Calculated properties

Crystal & Symmetry & Case & Functional & Result & measured \\
\hline
triclinic Mn$_3$GaV$_2$O$_8$ (manganese gallium vanadium oxide) & P1 & - & r2SCAN & mass density 5.07 g/cm³; signed distance to the hull of all other phases (positive above) 30 meV atom⁻¹; cohesive energy 5.43 eV atom⁻¹ & - \\
orthorhombic Na$_3$Bi$_3$V$_2$O$_{10}$ (sodium bismuth vanadium oxide) & Amm2 & - & r2SCAN+U & mass density 5.35 g/cm³; signed distance to the hull of all other phases (positive above) 120 meV atom⁻¹ & - \\
cubic Li-Y-Bi compound Li$_2$YBi & Fm$\bar{3}$m & - & r2SCAN & mass density 6.03 g/cm³; signed distance to the hull of all other phases (positive above) 330 meV atom⁻¹; density of states at the Fermi level 0.75 per eV per atom & - \\
orthorhombic PbReO$_4$Cl & Pmn2$_1$ & - & r2SCAN & mass density 6.71 g/cm³; signed distance to the hull of all other phases (positive above) -7 meV atom⁻¹; cohesive energy 4.97 eV atom⁻¹ & - \\
RaBa2Cl6 & Immm & - & r2SCAN+rVV10 & mass density 3.97 g/cm³; signed distance to the hull of all other phases (positive above) 19 meV atom⁻¹; cohesive energy 4.55 eV atom⁻¹ & - \\
orthorhombic Ho-Ni-Pt compound Ho$_2$NiPt$_7$ & Pmm2 & - & r2SCAN & mass density 17.86 g/cm³; signed distance to the hull of all other phases (positive above) 54 meV atom⁻¹; density of states at the Fermi level 0.66 per eV per atom & - \\
orthorhombic LaIrGe$_2$ (lanthanum iridium germanide) & Cmcm & - & r2SCAN & mass density 9.48 g/cm³; signed distance to the hull of all other phases (positive above) -24 meV atom⁻¹; cohesive energy 5.60 eV atom⁻¹; density of states at the Fermi level 0.45 per eV per atom & - \\
tetragonal Mn$_2$Ni$_4$AlSb (manganese nickel aluminum antimonide) & P4/mmm & - & r2SCAN & mass density 8.00 g/cm³; signed distance to the hull of all other phases (positive above) 73 meV atom⁻¹; cohesive energy 4.24 eV atom⁻¹; density of states at the Fermi level 0.55 per eV per atom & - \\
orthorhombic Ti$_2$O$_3$F & Imm2 & - & r2SCAN & mass density 3.75 g/cm³; cohesive energy 6.41 eV atom⁻¹; density of states at the Fermi level 0.43 per eV per atom & Ti2O3F (rutile, P42/mnm): density 4.26 g/cm³ (X-ray density, X-ray cell) \\
NiF & I-4m2 & - & r2SCAN & mass density 5.91 g/cm³; signed distance to the hull of all other phases (positive above) 789 meV atom⁻¹; cohesive energy 3.67 eV atom⁻¹; density of states at the Fermi level 0.33 per eV per atom & - \\
Rb2LiLaH6 & Fm-3m & no spin & r2SCAN & mass density 2.93 g/cm³; cohesive energy 2.38 eV atom⁻¹ & - \\
monoclinic KTcO(PO$_4$) & C2/m & nonmagnetic calculation & r2SCAN & mass density 4.19 g/cm³; cohesive energy 5.20 eV atom⁻¹ & - \\
hexagonal Ti-Mo-Sn compound TiMoSn & P6$_3$/mmc & - & r2SCAN & mass density 8.10 g/cm³; cohesive energy 4.49 eV atom⁻¹; density of states at the Fermi level 0.62 per eV per atom & - \\
orthorhombic CuMnTeO$_6$ & Pnn2 & - & r2SCAN+U & mass density 5.77 g/cm³; signed distance to the hull of all other phases (positive above) 24 meV atom⁻¹ & - \\
Y2Cu2SeS3 & P-1 & - & r2SCAN+D4 & mass density 5.27 g/cm³; signed distance to the hull of all other phases (positive above) 5 meV atom⁻¹ & - \\
orthorhombic W-Os-Ir compound WOsIr & Pnma & - & PBE & mass density 20.99 g/cm³; cohesive energy 8.18 eV atom⁻¹; density of states at the Fermi level 0.59 per eV per atom & - \\
cubic Li$_2$Eu$_2$Be$_3$F$_{12}$ (lithium europium beryllium fluoride) & P2$_1$3 & - & r2SCAN & mass density 4.45 g/cm³; signed distance to the hull of all other phases (positive above) 104 meV atom⁻¹; cohesive energy 5.10 eV atom⁻¹ & - \\
monoclinic Li$_3$FeN$_2$ (lithium iron nitride) & Cm & - & r2SCAN & mass density 3.19 g/cm³; cohesive energy 3.71 eV atom⁻¹ & - \\
UVB4 & Pbam & - & r2SCAN & mass density 9.14 g/cm³; signed distance to the hull of all other phases (positive above) 50 meV atom⁻¹; cohesive energy 6.50 eV atom⁻¹; density of states at the Fermi level 0.64 per eV per atom & - \\
tetragonal Na$_2$O (sodium oxide) & P4/nmm & - & r2SCAN & mass density 2.52 g/cm³; cohesive energy 2.91 eV atom⁻¹ & Na2O (antifluorite, Fm-3m): cohesive energy 210.8 kcal/mol, or 3.047 eV per atom; Na2O (fluorite, Fm-3m): density 2.39 g/cm³ (X-ray) \\
EuIr2BeSi & I4mm & - & PBE & mass density 11.42 g/cm³; signed distance to the hull of all other phases (positive above) -18 meV atom⁻¹; cohesive energy 5.74 eV atom⁻¹; density of states at the Fermi level 0.62 per eV per atom & - \\
orthorhombic CaTiO$_3$ & Pnma & - & PBE & mass density 3.96 g/cm³; signed distance to the hull of all other phases (positive above) -17 meV atom⁻¹; cohesive energy 6.45 eV atom⁻¹ & density 4.1 g/cm³ (orthorhombic) \\
cadmium dolomite (MgCd(CO$_3$)$_2$) & - & - & r2SCAN & mass density 4.14 g/cm³; signed distance to the hull of all other phases (positive above) -6 meV atom⁻¹; cohesive energy 5.37 eV atom⁻¹ & - \\
orthorhombic RbCuNpS$_3$ (rubidium copper neptunium sulfide) & Cmcm & - & r2SCAN & mass density 5.33 g/cm³; cohesive energy 4.53 eV atom⁻¹ & - \\